DFT results

compound; symmetry; system; functional; remark; result
alpha-aluminum oxide; -; Pb_Al, N_defect = 1e20 cm^-3, charge state +1, free-carrier scattering omitted; r²SCAN + T-matrix and Boltzmann transport; "this method missed its lab check on dopants that give free carriers; the defect's scattering is probably a little low"; "average rate of phonon scattering by defects at 2 THz from bond-stiffness changes alone 0.30 ns⁻¹; average rate of phonon scattering by defects at 3 THz from bond-stiffness changes alone 1.6 ns⁻¹; average rate of phonon scattering by defects at 4 THz from bond-stiffness changes alone 6.0 ns⁻¹; average rate of phonon scattering by defects at 6 THz from bond-stiffness changes alone 57 ns⁻¹; average rate of phonon scattering by defects at 8 THz from bond-stiffness changes alone 110 ns⁻¹; average rate of phonon scattering by defects at 12 THz from bond-stiffness changes alone 140 ns⁻¹"
B4 zinc(II) oxide; -; N_O, N_defect = 1e20 cm^-3, charge state -1, free-carrier scattering omitted; HSE06 (partly with r²SCAN force constants) + T-matrix and Boltzmann transport; "the same calculation in r2SCAN missed its lab check on dopants that give free carriers; the defect's scattering is probably a little low; the longest shear waves are probably too slow"; "average rate of phonon scattering by defects at 0.5 THz from bond-stiffness changes alone 0.0035 ns⁻¹; average rate of phonon scattering by defects at 1 THz from bond-stiffness changes alone 0.055 ns⁻¹"
3C-SiC; F-43m; Cr on Si's site, charge +2, no free-carrier scattering, 1e20 defects/cm³; HSE06 (partly with r²SCAN force constants) + T-matrix and Boltzmann transport; "the same calculation in r2SCAN missed its lab check on dopants that give free carriers; the defect's scattering is probably a little low; from a small supercell, whose images affect the defect strongly"; "average rate of phonon scattering by defects at 2 THz from bond-stiffness changes alone 0.13 ns⁻¹; average rate of phonon scattering by defects at 3 THz from bond-stiffness changes alone 0.65 ns⁻¹; average rate of phonon scattering by defects at 4 THz from bond-stiffness changes alone 2.0 ns⁻¹; average rate of phonon scattering by defects at 6 THz from bond-stiffness changes alone 8.8 ns⁻¹; average rate of phonon scattering by defects at 8 THz from bond-stiffness changes alone 24 ns⁻¹; average rate of phonon scattering by defects at 12 THz from bond-stiffness changes alone 61 ns⁻¹"
monoclinic gallium(III) oxide; -; Zn_Ga, Ga tetrahedral site, q = -1, defect density 1e20 cm⁻³, without phonon–carrier scattering; r²SCAN + T-matrix and Boltzmann transport; "this method missed its lab check on dopants that give free carriers; the defect's scattering is probably a little low"; "average rate of phonon scattering by defects at 1.5 THz from bond-stiffness changes alone 0.39 ns⁻¹; average rate of phonon scattering by defects at 2 THz from bond-stiffness changes alone 1.6 ns⁻¹; average rate of phonon scattering by defects at 3 THz from bond-stiffness changes alone 11 ns⁻¹; average rate of phonon scattering by defects at 4 THz from bond-stiffness changes alone 29 ns⁻¹; average rate of phonon scattering by defects at 6 THz from bond-stiffness changes alone 50 ns⁻¹"
β-silicon nitride; P6₃/m; B_N, N site at Wyckoff position 2c (3-fold axis), charge state 0, relaxed geometry with off-site B, defect density 1e20 cm⁻³; PBEsol (partly with r²SCAN force constants) + T-matrix and Boltzmann transport; "the same calculation in r2SCAN missed its lab check; this method makes the pure crystal's conductivity far too high"; "average rate of phonon scattering by defects at 2 THz from bond-stiffness changes alone 0.60 ns⁻¹; average rate of phonon scattering by defects at 3 THz from bond-stiffness changes alone 5.7 ns⁻¹; average rate of phonon scattering by defects at 4 THz from bond-stiffness changes alone 6.6 ns⁻¹; average rate of phonon scattering by defects at 6 THz from bond-stiffness changes alone 76 ns⁻¹; average rate of phonon scattering by defects at 8 THz from bond-stiffness changes alone 100 ns⁻¹; average rate of phonon scattering by defects at 12 THz from bond-stiffness changes alone 100 ns⁻¹"
wurtzite AlN; P63mc; Mn on Al's site, neutral, 4 unpaired electrons, 1e20 defects/cm³; HSE06 (partly with r²SCAN force constants) + T-matrix and Boltzmann transport; "the same calculation in r2SCAN missed its lab check; leaves out scattering by the defect's spin or reorientation"; "average rate of phonon scattering by defects at 2 THz from bond-stiffness changes alone 1.1 ns⁻¹; average rate of phonon scattering by defects at 3 THz from bond-stiffness changes alone 5.9 ns⁻¹; average rate of phonon scattering by defects at 4 THz from bond-stiffness changes alone 22 ns⁻¹; average rate of phonon scattering by defects at 6 THz from bond-stiffness changes alone 120 ns⁻¹; average rate of phonon scattering by defects at 8 THz from bond-stiffness changes alone 79 ns⁻¹; average rate of phonon scattering by defects at 12 THz from bond-stiffness changes alone 43 ns⁻¹"
diamond (carbon); -; Ce_C, neutral defects at 1e20 cm⁻³; r²SCAN + T-matrix and Boltzmann transport; this method missed its lab check; "average rate of phonon scattering by defects at 4 THz from bond-stiffness changes alone 3.2 ns⁻¹; average rate of phonon scattering by defects at 6 THz from bond-stiffness changes alone 26 ns⁻¹; average rate of phonon scattering by defects at 8 THz from bond-stiffness changes alone 210 ns⁻¹; average rate of phonon scattering by defects at 12 THz from bond-stiffness changes alone 250 ns⁻¹; average rate of phonon scattering by defects at 16 THz from bond-stiffness changes alone 170 ns⁻¹; average rate of phonon scattering by defects at 24 THz from bond-stiffness changes alone 140 ns⁻¹"
rhombohedral indium gallium zinc oxide; R3m; Mg_In, ordered approximant, net defect charge -1 e, 1×10²⁶ defects/m³, e-ph scattering omitted; r²SCAN + T-matrix and Boltzmann transport; "this method missed its lab check on dopants that give free carriers; the defect's scattering is probably a little low; the real, disordered material conducts heat much less well"; "average rate of phonon scattering by defects at 0.5 THz from bond-stiffness changes alone 0.0056 ns⁻¹; average rate of phonon scattering by defects at 1 THz from bond-stiffness changes alone 0.084 ns⁻¹; average rate of phonon scattering by defects at 1.5 THz from bond-stiffness changes alone 0.37 ns⁻¹; average rate of phonon scattering by defects at 2 THz from bond-stiffness changes alone 1.0 ns⁻¹; average rate of phonon scattering by defects at 3 THz from bond-stiffness changes alone 27 ns⁻¹; average rate of phonon scattering by defects at 4 THz from bond-stiffness changes alone 26 ns⁻¹"
cubic aluminum antimonide; -; C_Sb, N_defect = 1e20 cm^-3, charge state -1, free-carrier scattering omitted; HSE06 (partly with r²SCAN force constants) + T-matrix and Boltzmann transport; "the same calculation in r2SCAN missed its lab check on dopants that give free carriers; the defect's scattering is probably a little low"; "average rate of phonon scattering by defects at 0.5 THz from bond-stiffness changes alone 0.017 ns⁻¹; average rate of phonon scattering by defects at 1 THz from bond-stiffness changes alone 0.50 ns⁻¹; average rate of phonon scattering by defects at 1.5 THz from bond-stiffness changes alone 5.7 ns⁻¹; average rate of phonon scattering by defects at 2 THz from bond-stiffness changes alone 33 ns⁻¹; average rate of phonon scattering by defects at 3 THz from bond-stiffness changes alone 120 ns⁻¹"
MgO; Fm-3m; Ga on Mg's site, charge +1, no free-carrier scattering, 1e20 defects/cm³; HSE06 (partly with r²SCAN force constants) + T-matrix and Boltzmann transport; "the same calculation in r2SCAN missed its lab check on dopants that give free carriers; the defect's scattering is probably a little low"; "average rate of phonon scattering by defects at 2 THz from bond-stiffness changes alone 0.029 ns⁻¹; average rate of phonon scattering by defects at 3 THz from bond-stiffness changes alone 0.14 ns⁻¹; average rate of phonon scattering by defects at 4 THz from bond-stiffness changes alone 0.37 ns⁻¹; average rate of phonon scattering by defects at 6 THz from bond-stiffness changes alone 3.6 ns⁻¹; average rate of phonon scattering by defects at 8 THz from bond-stiffness changes alone 33 ns⁻¹; average rate of phonon scattering by defects at 12 THz from bond-stiffness changes alone 72 ns⁻¹"
α-gallium(III) nitride; -; P_N, neutral defects at 1e20 cm⁻³; HSE06 (partly with r²SCAN force constants) + T-matrix and Boltzmann transport; the same calculation in r2SCAN missed its lab check; "average rate of phonon scattering by defects at 1 THz from bond-stiffness changes alone 0.021 ns⁻¹; average rate of phonon scattering by defects at 1.5 THz from bond-stiffness changes alone 0.12 ns⁻¹; average rate of phonon scattering by defects at 2 THz from bond-stiffness changes alone 0.44 ns⁻¹; average rate of phonon scattering by defects at 3 THz from bond-stiffness changes alone 3.9 ns⁻¹; average rate of phonon scattering by defects at 4 THz from bond-stiffness changes alone 40 ns⁻¹; average rate of phonon scattering by defects at 6 THz from bond-stiffness changes alone 39 ns⁻¹"
germanium-I; -; Br_Ge, N_defect = 1e20 cm^-3, charge state +1, free-carrier scattering omitted; r²SCAN + T-matrix and Boltzmann transport; "this method missed its lab check on dopants that give free carriers; rough, as its electronic state depends on the k-points; rough, as an atom is too loosely held to be harmonic"; "average rate of phonon scattering by defects at 0.5 THz from bond-stiffness changes alone 0.17 ns⁻¹; average rate of phonon scattering by defects at 1 THz from bond-stiffness changes alone 4.1 ns⁻¹; average rate of phonon scattering by defects at 1.5 THz from bond-stiffness changes alone 130 ns⁻¹; average rate of phonon scattering by defects at 2 THz from bond-stiffness changes alone 100 ns⁻¹; average rate of phonon scattering by defects at 3 THz from bond-stiffness changes alone 89 ns⁻¹; average rate of phonon scattering by defects at 4 THz from bond-stiffness changes alone 75 ns⁻¹"
diamond cubic Si; Fd-3m; Al on Si's site, charge -1, no free-carrier scattering, 1e20 defects/cm³; PBEsol (partly with r²SCAN force constants) + T-matrix and Boltzmann transport; the same calculation in r2SCAN missed its lab check on dopants that give free carriers; "average rate of phonon scattering by defects at 1 THz from bond-stiffness changes alone 0.030 ns⁻¹; average rate of phonon scattering by defects at 1.5 THz from bond-stiffness changes alone 0.16 ns⁻¹; average rate of phonon scattering by defects at 2 THz from bond-stiffness changes alone 0.61 ns⁻¹; average rate of phonon scattering by defects at 3 THz from bond-stiffness changes alone 24 ns⁻¹; average rate of phonon scattering by defects at 4 THz from bond-stiffness changes alone 79 ns⁻¹; average rate of phonon scattering by defects at 6 THz from bond-stiffness changes alone 44 ns⁻¹"
zinc-blende gallium(III) arsenide; -; Er_Ga, neutral defects at 1e20 cm⁻³; r²SCAN + T-matrix and Boltzmann transport; this method missed its lab check; "average rate of phonon scattering by defects at 0.5 THz from bond-stiffness changes alone 0.12 ns⁻¹; average rate of phonon scattering by defects at 1 THz from bond-stiffness changes alone 3.1 ns⁻¹; average rate of phonon scattering by defects at 1.5 THz from bond-stiffness changes alone 71 ns⁻¹; average rate of phonon scattering by defects at 2 THz from bond-stiffness changes alone 110 ns⁻¹; average rate of phonon scattering by defects at 3 THz from bond-stiffness changes alone 43 ns⁻¹; average rate of phonon scattering by defects at 4 THz from bond-stiffness changes alone 3.7 ns⁻¹"
zinc-blende Ge₀.₅Si₀.₅; F4̄3m; W_Si, ordered supercell, q = 0, 2 unpaired spins, defect density 1e20 cm⁻³; r²SCAN + T-matrix and Boltzmann transport; "this method missed its lab check; leaves out scattering by the defect's spin or reorientation; the real, disordered material conducts heat much less well"; "average rate of phonon scattering by defects at 0.5 THz from bond-stiffness changes alone 0.014 ns⁻¹; average rate of phonon scattering by defects at 1 THz from bond-stiffness changes alone 0.25 ns⁻¹; average rate of phonon scattering by defects at 1.5 THz from bond-stiffness changes alone 1.5 ns⁻¹; average rate of phonon scattering by defects at 2 THz from bond-stiffness changes alone 7.1 ns⁻¹; average rate of phonon scattering by defects at 3 THz from bond-stiffness changes alone 80 ns⁻¹; average rate of phonon scattering by defects at 4 THz from bond-stiffness changes alone 53 ns⁻¹"
m-hafnia; -; Ca_Hf, N_defect = 1e20 cm^-3, charge state -2, free-carrier scattering omitted; PBEsol (partly with r²SCAN force constants) + T-matrix and Boltzmann transport; "the same calculation in r2SCAN missed its lab check on dopants that give free carriers; the defect's scattering is probably a little low; the host's anharmonic force constants fit less well than usual"; "average rate of phonon scattering by defects at 1.5 THz from bond-stiffness changes alone 2.2 ns⁻¹; average rate of phonon scattering by defects at 2 THz from bond-stiffness changes alone 7.9 ns⁻¹; average rate of phonon scattering by defects at 3 THz from bond-stiffness changes alone 32 ns⁻¹; average rate of phonon scattering by defects at 4 THz from bond-stiffness changes alone 48 ns⁻¹; average rate of phonon scattering by defects at 6 THz from bond-stiffness changes alone 75 ns⁻¹; average rate of phonon scattering by defects at 8 THz from bond-stiffness changes alone 71 ns⁻¹"